With r2SCAN, we obtain for chlorine incorporated in place of oxygen in the amorphous InGaZnO4 network (at an O site originally bonded to Zn at 1.97 Å, Ga at 2.01 Å, In at 2.11 Å, In at 2.54 Å) (remark: a learned potential made the glass; not checked against measurements; one site in one model; in a larger cell the conduction band may take its electrons; includes a lasting rearrangement of the glass) a (-1/+1) thermodynamic transition level below the conduction band edge of -0.96 eV.